DFT results

According to r²SCAN+rVV10, the cobalt iron selenide CoFe₂Se₄ [I-4] has a calculated direct band gap of 0.67 eV.

According to r²SCAN, Ag2YBiS4 [R-3m] has a volume of 21.8 Å^3/atom.

At the r²SCAN level, intermetallic Gd₁₂Ru₂Cu₃Ag₂ [Imm2] shows a volume of 26.0 Å^3/atom.

At the HSE level, the barium copper thorium sulfide Ba₂Cu₄Th₃S₁₀ [Fmm2] shows a calculated bandgap of 1.63 eV.

At the GGA-PBE level, CuS [Pa-3] shows a net magnetic moment μ of 0.00 μB/atom.

According to GGA-PBE, Hf₂TaB₂C₂ [Immm] has an E_f of -0.33 eV atom⁻¹.

According to r²SCAN+rVV10, the cesium titanium sulfide Cs₂TiS₃ [Cmcm] has a volumetric mass density of 3.05 g/cm³, an E_hull (compound itself excluded from the hull) of 95 meV atom⁻¹ and an atomisation energy per atom of 4.18 eV atom⁻¹.

As measured, CuBr (sphalerite, F-43m) has a formation enthalpy of -104.6 kJ/mol. At the r²SCAN+D4 level, copper(I) bromide [Cmcm] shows an E_f of -0.24 eV atom⁻¹.

According to r²SCAN+D4, sulfur tetrachloride [I-43m] has a maximum zone-center phonon frequency without the nonanalytic correction of 441 cm⁻¹.

According to r²SCAN, NiCN2 [P63/mmc] has a net magnetic moment μ of 0.00 μB/atom.

According to GGA-PBE, intermetallic PdPtAu₂Zn₄ [P4/mmm] has a volume of 15.3 Å^3/atom.

At the r²SCAN level, intermetallic MoIr₃ [Pmmn] shows a net magnetic moment μ of 0.00 μB/atom.